DFT results

PBEsol run on orthorhombic VRu2 [Immm], -1.6% equibiaxial strain in (100) finished: N(E) within ~0.2 eV of E_F = 1.375 states/eV per atom, mean magnitude of the group velocity on the Fermi surface = 3.381 10⁵ m/s, strain energy per atom = 10.55 meV atom⁻¹, average in-plane normal stress (+ tensile, − compressive) = -7.910 GPa
r2SCAN+SOC run on Hf2Ge [I4/mcm] finished: N(E) within ~0.2 eV of E_F = 0.368 states/eV per atom
rSCAN run on orthorhombic Ca2AgAu [Amm2] finished: N(E) within ~0.2 eV of E_F = 0.572 states/eV per atom, mean magnitude of the group velocity on the Fermi surface = 5.285 10⁵ m/s
mBEEF run on Ti2VSi3 [Amm2] finished: N(E) within ~0.2 eV of E_F = 0.533 states/eV per atom
LDA run on TiRuAl2 [P-6m2] finished: N(E) within ~0.2 eV of E_F = 0.629 states/eV per atom, mean magnitude of the group velocity on the Fermi surface = 3.280 10⁵ m/s, Hill shear modulus = 86.64 GPa, E_VRH = 219.1 GPa, C11 = 238.3 GPa, C12 = 102.4 GPa
LAK run on tetragonal ZrGaAl [P4/nmm] finished: N(E) within ~0.2 eV of E_F = 0.375 states/eV per atom
N12 run on trigonal TaMo3N4 [P-3m1] finished: N(E) within ~0.2 eV of E_F = 0.373 states/eV per atom
r2SCAN run on YNi2Al3 [P6/mmm] finished: N(E) within ~0.2 eV of E_F = 0.491 states/eV per atom
TM run on hexagonal IrRuGe [P-62m] finished: N(E) within ~0.2 eV of E_F = 1.059 states/eV per atom
PBEsol run on cubic ZrCu2Zn [Fm-3m] finished: N(E) within ~0.2 eV of E_F = 0.326 states/eV per atom, mean magnitude of the group velocity on the Fermi surface = 5.563 10⁵ m/s, Hill shear modulus = 46.25 GPa, E_VRH = 124.8 GPa, C11 = 176.1 GPa, C12 = 119.8 GPa
LDA run on tetragonal ScAuGaAl4 [P4/mmm] finished: N(E) within ~0.2 eV of E_F = 0.369 states/eV per atom
HSE06 run on orthorhombic SbAu3 [Pmmn] finished: N(E) within ~0.2 eV of E_F = 0.301 states/eV per atom
MS2 run on Ta3In [P4/mmm], +2.4% biaxial strain in the (100) plane finished: N(E) within ~0.2 eV of E_F = 0.562 states/eV per atom, mean magnitude of the group velocity on the Fermi surface = 3.607 10⁵ m/s, strain energy per atom = 14.88 meV atom⁻¹, average in-plane normal stress (+ tensile, − compressive) = 5.237 GPa
LDA run on cubic Zr3TaC [Pm-3m] finished: N(E) within ~0.2 eV of E_F = 0.964 states/eV per atom
r2SCAN-L run on AlB2-type TiB2 [P6/mmm], +2.4% biaxial strain in the (10-10) plane finished: N(E) within ~0.2 eV of E_F = 0.147 states/eV per atom, strain energy per atom = 17.74 meV atom⁻¹, average in-plane normal stress (+ tensile, − compressive) = 13.71 GPa
HSE06 run on cubic NiCuTe [F-43m], under 20 GPa finished: N(E) within ~0.2 eV of E_F = 0.323 states/eV per atom, mean magnitude of the group velocity on the Fermi surface = 9.331 10⁵ m/s
r2SCAN run on trigonal Fe2Ga2S5 [P-3m1], +2.4% strain along [11-20], no Poisson relaxation (remark: not the ground state; doubtful: the run may have ended in a false, metastable or unconverged electronic or spin state) finished: N(E) within ~0.2 eV of E_F = 0.408 states/eV per atom, DOS spin polarization near E_F = -97.62 %
vdW-DF3-opt2 run on 1T-TiSe2, +3.6% strain along [11-20], no Poisson relaxation finished: N(E) within ~0.2 eV of E_F = 0.308 states/eV per atom, mean magnitude of the group velocity on the Fermi surface = 3.141 10⁵ m/s, strain energy per atom = 9.681 meV atom⁻¹, σ_uniaxial (tensile > 0) = 3.906 GPa
WC run on AuAgIn2 [Pm] finished: N(E) within ~0.2 eV of E_F = 0.302 states/eV per atom, mean magnitude of the group velocity on the Fermi surface = 10.72 10⁵ m/s
AM05 run on orthorhombic RhPt3 [Pmmm] finished: N(E) within ~0.2 eV of E_F = 1.812 states/eV per atom, mean magnitude of the group velocity on the Fermi surface = 3.308 10⁵ m/s, structural energy difference relative to the Pm-3m form = 3.04 meV atom⁻¹
HISS run on monoclinic NiBi2 [C2/m], +1.6% axial strain in the [001] direction finished: N(E) within ~0.2 eV of E_F = 0.345 states/eV per atom, strain energy per atom = 1.198 meV atom⁻¹, σ_uniaxial (tensile > 0) = 1.030 GPa
PBEsol run on monoclinic MoP2 [C2/m] finished: N(E) within ~0.2 eV of E_F = 0.223 states/eV per atom, Hill shear modulus = 126.5 GPa, E_VRH = 312.3 GPa, isotropic Poisson ratio (VRH) = 0.234, polycrystalline longitudinal sound velocity = 7.719 km s⁻¹, transverse sound velocity v_t of the polycrystalline aggregate = 4.549 km s⁻¹
r2SCAN run on rhombohedral FeHfF6 [R-3m] (remark: doubtful: two programs disagree under PBEsol) finished: N(E) within ~0.2 eV of E_F = 0.661 states/eV per atom
LDA run on cubic RbSrMg4 [F-43m] (remark: doubtful) finished: N(E) within ~0.2 eV of E_F = 0.800 states/eV per atom